Calculated properties

spinel Si2GeN4 | PET-OMAD-S (machine-learned potential) | energy of mixing from Si3N4 and Ge3N4 in the Fd-3m structure -51.32 meV/atom